Simulation summary

a single Pt adatom on diamond(111), with one H on each top C atom; transition-state theory on HSE06//r2SCAN+rVV10 (remark: the same calculation in r2SCAN+rVV10 missed its lab check on barriers; it has partly or wholly broken a bond of the surface; the prefactor is assumed, and may be tenfold off); hopping rate per path in the easiest direction at 25 °C 5.1e-12 s⁻¹; hopping rate per path in the easiest direction at 100 °C 4.4e-07 s⁻¹; hopping rate per path in the easiest direction at 250 °C 0.20 s⁻¹; hopping rate per path in the easiest direction at 400 °C 300 s⁻¹
a single Ag adatom on Al(111) under 1.5% of biaxial compression; transition-state theory on RPBE with r2SCAN+rVV10's prefactor (remark: not checked against measurements; only a scale, as the barrier is under 3 kT); hopping rate per path in the easiest direction at 25 °C 1.1e+11 s⁻¹; hopping rate per path in the easiest direction at 100 °C 1.8e+11 s⁻¹; hopping rate per path in the easiest direction at 250 °C 3.2e+11 s⁻¹; hopping rate per path in the easiest direction at 400 °C 4.4e+11 s⁻¹